{"compound": "Al4 Ba1 S7", "space_group": "No. 186", "method": "r²SCAN", "volumetric mass density [g/cm³]": 2.85, "E_coh [eV/atom]": 4.59}
{"compound": "Ag1 Cu1 Se4 W1", "space_group": "No. 23", "method": "HSE", "calculated band-gap energy [eV]": 1.8}
{"compound": "Br2 Cl6 I3 Sb1", "space_group": "No. 2", "method": "r2SCAN+rVV10", "volumetric mass density [g/cm³]": 3.70, "decomposition energy (negative if stable) [meV/atom]": -3, "E_coh [eV/atom]": 2.03}
{"compound": "AlGeF7", "space_group": "Imma", "method": "r²SCAN", "volume per atom [Å³ per atom]": 13}
{"compound": "Ga4 P4 S1 Zn1", "space_group": "No. 44", "method": "r²SCAN", "net spin moment [Bohr magnetons per atom]": 0.0}
{"compound": "Co1 Dy1 In5", "space_group": "No. 123", "method": "r²SCAN", "volumetric mass density [g/cm³]": 8.62, "decomposition energy (negative if stable) [meV/atom]": 0, "density of states at the Fermi energy [per eV per atom]": 0.33}
{"compound": "Al1 Ge2 Y2", "space_group": "No. 71", "method": "r²SCAN", "ΔEf [eV/atom]": -0.8}
{"compound": "LiCaLaCl6", "space_group": "P3", "method": "r2SCAN+rVV10", "net spin moment [Bohr magnetons per atom]": 0.0}